Computed values

According to HISS, the (10-10) surface of Fr2ThI6 in P-3m1 (21.8 Å film) has a computed minimum vertical band gap of 4.452 eV.
At the HSE12 level, a CsCuNa2S2(100) slab in #139 (d_slab = 4.9 Å) shows a computed minimum vertical band gap of 2.757 eV.
At the HSEsol level, a BiCuS2(11-20) slab in #166 (d_slab = 10.4 Å) shows a computed minimum vertical band gap of 1.283 eV. As measured, bulk BiCuS2 (Pnma) has a band gap of 1.65 eV.
According to HSE06+D3, Zr2Se3Te in C2/m has a computed minimum vertical band gap of 0.552 eV.
At the HSE06+D3 level, a sheet of Mo2S3Se in Pmc21 (1 layer) shows a computed minimum vertical band gap of 2.236 eV.
At the r²SCAN+D3(BJ) level, BrClZr in #11 shows a computed minimum vertical band gap of 0.458 eV.
At the HSEsol level, a (110)-oriented slab of Al2Se3 (thickness: approx. 7 Å) shows a computed minimum vertical band gap of 3.103 eV.
At the HSE06 level, the (11-20) surface of CaBi2O6 in P-31m (8.3 Å film) shows a computed minimum vertical band gap of 2.333 eV.
According to HSE06+D3, a two-dimensional (2D) nanosheet of Mo2SSe5W in #8 (layer number N = 1) has a computed minimum vertical band gap of 2.084 eV.
According to HISS, the (110) surface of Rb2LiAlH6 in Fm-3m (11.3 Å film) has a computed minimum vertical band gap of 3.659 eV.
At the HSE12 level, the (001) surface of KNaZnO2 in C2/c (6.7 Å film) shows a computed minimum vertical band gap of 3.357 eV.
At the HSE06 level, an AsB3NP(010) slab in #8 (d_slab = 4.4 Å) shows a computed minimum vertical band gap of 0.974 eV.
According to HSE06, a GaKPo2(101) slab in #140 (d_slab = 5.5 Å) has a computed minimum vertical band gap of 2.248 eV.
According to HISS, AsBa2NZn in #11 has a computed minimum vertical band gap of 1.739 eV.
According to HSE06, a (11-20)-oriented slab of HgO2Sr (~12 Å thick, outermost Hg replaced by Cd) has a computed minimum vertical band gap of 3.788 eV.
According to GW (G₀W₀@r²SCAN), a two-dimensional (2D) nanosheet of chloromagnesite (Cl2Mg) (layer number N = 1) (remark: doubtful) has a computed minimum vertical band gap of 9.930 eV. In experiments on bulk Cl2Mg (R-3m), the band gap is 9.2 eV.
At the PBEsol level, a BaBr2O6(110) slab in #15 (d_slab = 12.3 Å) shows a computed minimum vertical band gap of 4.151 eV.
At the GW (G₀W₀@r²SCAN) level, a CaSiSr(110) slab in #216 (d_slab = 12.9 Å) shows a computed minimum vertical band gap of 1.207 eV.
According to HSE06@PBE, a two-dimensional (2D) nanosheet of BiI2S2Sb in #31 (N = 2 layers) has a computed minimum vertical band gap of 2.351 eV.
According to PBEsol, the (100) surface of BaBiS2F in P4/nmm (10.3 Å film) (remark: doubtful: the gap is so narrow that the bands may be crossed or inverted) has a computed minimum vertical band gap of 0.446 eV.
At the HSE06 level, orthorhombic-I HfO2 in #61 shows a computed minimum vertical band gap of 6.146 eV. Experimentally, HfO2 (phase not stated) has a smallest direct gap of 5.9 eV.
According to N12, an AsIn5N2Sb2(010) slab in #8 (d_slab = 6.0 Å) has a computed minimum vertical band gap of 0.527 eV.
At the HSE06 level, the (010) surface of Cs2OsO2F4 in C2/m (6.3 Å film) shows a computed minimum vertical band gap of 3.202 eV.
At the r²SCAN+D4+SOC level, a Br2CsI(10-10) slab in #166 (d_slab = 7.4 Å) shows a computed minimum vertical band gap of 1.986 eV.